Computed values

r²SCAN with spin–orbit coupling run on monoclinic CsLiSiP2 (space group C2/m) finished: valence spin splitting = 0.00 meV, valence spin splitting coefficient α = 0.00 eV Å, conduction spin splitting = 0.00 meV, conduction spin splitting coefficient α = 0.00 eV Å